Simulation summary

- gas-phase ion-pair formation e⁻ + AsH2(OSiMe3) → AsH(OSiMe3)⁺ + H⁻ + e⁻: r²SCAN-D4//ωB97X-D3(BJ) (remark: not checked against measurements) minimum energy thermochemically required for the reaction at 0 K 9.86 eV
- the gas-phase dissociative ionization e⁻ + IrCl(PF3)2 → IrCl(PF3) + PF3⁺ + 2 e⁻: PBE0-D3(BJ)//ωB97X-D3(BJ) (remark: not checked against measurements; includes a large, rough spin-orbit shift) minimum energy thermochemically required for the reaction at 0 K 13.80 eV
- the gas-phase ion-pair formation e⁻ + Ru(CO)(CNMe) → Ru(CNMe)⁻ + CO⁺ + e⁻, CNMe: methyl isocyanide: ωB97M-V//ωB97X-D3(BJ) (remark: not checked against measurements; a ground state's spin is unsure) minimum energy thermochemically required for the reaction at 0 K 15.23 eV
- gas-phase ion-pair formation e⁻ + GaMe3(OH2) → GaMe2(OH2)⁺ + CH3⁻ + e⁻: r²SCAN-D4//ωB97X-D3(BJ) (remark: not checked against measurements) minimum energy thermochemically required for the reaction at 0 K 8.33 eV
- gas-phase dissociative electron attachment e⁻ + Au(CNMe) → Au⁻ + CNMe, CNMe: methyl isocyanide: PBE0-D3(BJ)//ωB97X-D3(BJ) (remark: not checked against measurements) minimum energy thermochemically required for the reaction at 0 K -1.00 eV
- electron-attachment-induced cleavage of vapor-phase NO₃ into neutral NO₂ and the atomic oxygen anion, parent molecule: the neutral radical of the nitrato ligand: r²SCAN-D4//ωB97X-D3(BJ) (remark: not checked against measurements) minimum energy thermochemically required for the reaction at 0 K 0.98 eV
- ion-pair process e⁻ + Nb(SiH₃)F₄ → [NbF₄]⁻ + [SiH₃]⁺ + e⁻ (gas phase): r²SCAN-D4//ωB97X-D3(BJ) (remark: not checked against measurements) minimum energy thermochemically required for the reaction at 0 K 8.81 eV
- gas-phase dissociative electron attachment e⁻ + GaMe2(NHtBu) → GaMe2⁻ + NHtBu: PBE0-D3(BJ)//ωB97X-D3(BJ) (remark: not checked against measurements) minimum energy thermochemically required for the reaction at 0 K 2.66 eV
- gas-phase dissociative ionization e⁻ + SnCl3(OEt) → SnCl3⁺ + OEt + 2 e⁻: ωB97M-V//ωB97X-D3(BJ) (remark: not checked against measurements; a structure keeps a stray imaginary mode) minimum energy thermochemically required for the reaction at 0 K 11.70 eV
- electron-attachment-induced cleavage of vapor-phase CCl₃Br into neutral CCl₃ and the atomic bromine anion: ωB97M-V//ωB97X-D3(BJ) (remark: not checked against measurements) minimum energy thermochemically required for the reaction at 0 K -1.04 eV
- gas-phase dissociative ionization e⁻ + SiH3(NMe2) → SiH3 + NMe2⁺ + 2 e⁻: ωB97M-V//ωB97X-D3(BJ) (remark: not checked against measurements; a ground state's spin is unsure; the ion is taken intact, though it has a lower isomer) minimum energy thermochemically required for the reaction at 0 K 12.65 eV
- gas-phase ion-pair formation e⁻ + Si(OtBu) → Si⁻ + OtBu⁺ (rearranged) + e⁻: ωB97M-V//ωB97X-D3(BJ) (remark: not checked against measurements) minimum energy thermochemically required for the reaction at 0 K 9.17 eV
- gas-phase ion-pair formation e⁻ + InMe2Ph → InMe2⁺ + Ph⁻ + e⁻: PBE0-D3(BJ)//ωB97X-D3(BJ) (remark: not checked against measurements) minimum energy thermochemically required for the reaction at 0 K 7.95 eV
- the gas-phase dissociative electron attachment e⁻ + InH(OH)2 → InH(OH)⁻ + OH: PBE0-D3(BJ)//ωB97X-D3(BJ) (remark: not checked against measurements) minimum energy thermochemically required for the reaction at 0 K 1.95 eV
- gas-phase dissociative electron attachment e⁻ + VCp2 → VCp + Cp⁻: B2GP-PLYP-D3(BJ)//ωB97X-D3(BJ) (remark: not checked against measurements) minimum energy thermochemically required for the reaction at 0 K 3.30 eV
- electron-attachment-induced cleavage of vapor-phase NbBr₂ into neutral NbBr and the atomic bromine anion: ωB97M-V//ωB97X-D3(BJ) (remark: not checked against measurements) minimum energy thermochemically required for the reaction at 0 K 1.00 eV
- the gas-phase dissociative electron attachment e⁻ + MoCl2(OH) → MoCl(OH) + Cl⁻: ωB97M-V//ωB97X-D3(BJ) (remark: not checked against measurements) minimum energy thermochemically required for the reaction at 0 K 0.57 eV
- gas-phase dissociative ionization e⁻ + In(O)Me → InO⁺ (as loosely held pieces) + CH3 + 2 e⁻: ωB97M-V//ωB97X-D3(BJ) (remark: not checked against measurements) minimum energy thermochemically required for the reaction at 0 K 11.06 eV
- electron-impact polar dissociation of NiI gas to I⁻ + Ni⁺: B2GP-PLYP-D3(BJ)//ωB97X-D3(BJ) (remark: not checked against measurements) minimum energy thermochemically required for the reaction at 0 K 7.65 eV
- gas-phase dissociative ionization e⁻ + V(vinyl)Cl3 → V(vinyl)Cl2⁺ + Cl + 2 e⁻: r²SCAN-D4//ωB97X-D3(BJ) (remark: not checked against measurements; a ground state's spin is unsure) minimum energy thermochemically required for the reaction at 0 K 11.51 eV
- gas-phase dissociative electron attachment e⁻ + SnCl4(NCMe) → SnCl4⁻ + MeCN, NCMe: acetonitrile: PBE0-D3(BJ)//ωB97X-D3(BJ) (remark: not checked against measurements) minimum energy thermochemically required for the reaction at 0 K -2.21 eV
- the gas-phase dissociative electron attachment e⁻ + SnMe(NH2)2 → SnMe(NH2) + NH2⁻: ωB97M-V//ωB97X-D3(BJ) (remark: not checked against measurements) minimum energy thermochemically required for the reaction at 0 K 0.93 eV
- gas-phase dissociative electron attachment e⁻ + Ru(CO)4(OH2) → Ru(CO)3(OH2)⁻ (as loosely held pieces) + CO: B2GP-PLYP-D3(BJ)//ωB97X-D3(BJ) (remark: not checked against measurements) minimum energy thermochemically required for the reaction at 0 K -0.27 eV
- gas-phase DI channel e⁻ + SOF₄ → 2e⁻ + SOF₃⁺ + F: CCSD(T)//ωB97X-D3(BJ) (remark: not checked against measurements) minimum energy thermochemically required for the reaction at 0 K 12.31 eV